## monoclinic Cr1 H2 O4 V1 in C2/m
r²SCAN+rVV10 results
magnetization M: 0.00 μ_B/atom